First-principles data

According to HSE, Ca incorporated on the Al sublattice paired with Sc incorporated on the Al sublattice in wurtzite AlN (space group P6_3mc, No. 186) (charge 0, spin 1/2, about C1 symmetry, nucleus: N with 3 Al at 1.90 to 1.93 Å and 1 Ca at 2.23 Å, with the most spin) has a ¹⁴N A-tensor eigenvalue of smallest magnitude of -12.3 MHz, a principal component of A(¹⁴N) with the second-largest magnitude of -12.3 MHz, an A(¹⁴N) principal value (largest in magnitude) of 94.7 MHz and a core polarisation term of the ¹⁴N isotropic HFCC of -35.5 MHz.